CaMgPt2Ge2 in P-3m1 | r2SCAN | Mg quadrupolar coupling constant C_Q (absolute value) 4.04 MHz | highest pure quadrupole resonance frequency of magnesium 1.21 MHz | V_zz at the Ge nucleus 13.9 ×10²¹ V/m² | asymmetry parameter of the electric field gradient at Ge 0.00 | Ge quadrupolar coupling constant C_Q (absolute value) 66.1 MHz | highest pure quadrupole resonance frequency of germanium 11.0 MHz
Fr2NaInAs2 in Ibam | r2SCAN+rVV10 | As quadrupolar coupling constant C_Q (absolute value) 100 MHz | highest pure quadrupole resonance frequency of arsenic 50.1 MHz
Ba6RhPdIn in P312 | r2SCAN | In quadrupolar coupling constant C_Q (absolute value) 16.0 MHz | highest pure quadrupole resonance frequency of indium 2.66 MHz
La2MnAgC in P4/mmm | r2SCAN | Mn quadrupolar coupling constant C_Q (absolute value) 158 MHz | highest pure quadrupole resonance frequency of manganese 47.5 MHz | V_zz at the Ag nucleus 1.46 ×10²¹ V/m² | asymmetry parameter of the electric field gradient at Ag 0.00 | V_zz at the C nucleus -1.33 ×10²¹ V/m² | asymmetry parameter of the electric field gradient at C 0.00
Nb6MnRu in I4/mmm | r2SCAN | Ru quadrupolar coupling constant C_Q (absolute value) 75.3 MHz | highest pure quadrupole resonance frequency of ruthenium 22.6 MHz
BGGS (BaGa2GeS6) in C2/c | r2SCAN+rVV10 | Ga quadrupolar coupling constant C_Q (absolute value) 18.7 MHz | highest pure quadrupole resonance frequency of gallium 9.93 MHz | V_zz at the Ge nucleus -3.54 ×10²¹ V/m² | asymmetry parameter of the electric field gradient at Ge 0.85 | Ge quadrupolar coupling constant C_Q (absolute value) 16.8 MHz | highest pure quadrupole resonance frequency of germanium 2.62 MHz
La8CoIrPd2 in P2/m | r2SCAN | Pd quadrupolar coupling constant C_Q (absolute value) 274 MHz | highest pure quadrupole resonance frequency of palladium 79.3 MHz
Cu2CoF9 in C2/m | r2SCAN+U | Co quadrupolar coupling constant C_Q (absolute value) 235 MHz | highest pure quadrupole resonance frequency of cobalt 50.3 MHz